Computed values

| formula | symmetry | system | method | remark | result |
|---|---|---|---|---|---|
| AsIn$_2$P | P$\bar{4}$m2, No. 115 | +1.5% isotropic strain within the (001) plane | DFT-LDA | - | energy relative to the unstrained cell 2.829 meV/atom; mean in-plane stress, positive in tension 1.167 GPa |
| GaAlN2 | P3m1 | -1% biaxial strain in the (0001) plane | revTPSS | doubtful: it includes the strain energy of another functional's geometry | energy relative to the unstrained cell 5.294 meV/atom |
| C$_2$SiTi | P3m1, No. 156 | ε$_{biax}$ = +2% in the (0001) plane, all other strains zero | r²SCAN | - | energy relative to the unstrained cell 12.95 meV/atom; mean in-plane stress, positive in tension 8.494 GPa |
| HfO$_2$ | P3$_1$21, No. 152 | [11$\bar{2}$0], [1$\bar{1}$00] shear strain component = +3% | PET-MAD-S 1.6 (machine-learned potential) | - | energy relative to the unstrained cell 8.854 meV/atom; shear stress 0.334 GPa |